DFT results

crystal	space group	case	functional	nitrogen adsorption energy calculated with the RPBE functional [eV]
ScTiGa4	I-4m2	(001) surface	RPBE	-1.13
Fe$_{3}$GaB	C2/m	(001)-oriented surface	RPBE	0.10